Simulation summary

bilayer of α-In2Se3-type Ga2S3 (fourfold side down) on α-In2Se3-type Ga2S3 (fourfold side up) midway between AcBbA BaAcB and AcBbA CbBaC stacking, stacking notation starts at the bottom, capitals mark anions | DFT-LDA (remark: not checked against measurements) | energy relative to AcBbA BaAcB stacking: 13.71 meV per unit cell | vertical distance between the nearest atomic planes of adjacent layers: 3.161 angstrom